## LaAl (#63), (310) slab
r2SCAN+rVV10 results
E_vac − EF: 3.3 eV